PBE predicts that rhombohedral In2CTe (R3m, rhombohedral) has a volume per atom of 25.7 Å^3/atom.
GFN1-xTB (tight binding) gives NbMoS3Se (P3m1) (remark: doubtful: it relaxed to a cell whose proportions differ from the given one's by over 8%) a volume per atom of 17.3 Å^3/atom.